DFT results

We ran TM on the (100) surface of Ni2InSn2 (Pmmn) (8.8 Å thick layer) and found that its theoretical energy band gap is 0.00 eV.
When NaIrS2 (P-3m1) is calculated with DFT-HSE06, the formation energy per atom is -0.89 eV/atom.
When Mg3SnSe4 (I-42m) is calculated with DFT-HSE06, the theoretical energy band gap is 1.67 eV.
We ran r2SCAN+D3(BJ) on a sheet of BiSbTe3 (R3m) (3 layers) and found that its energy of cleavage is 0.33 J m-2.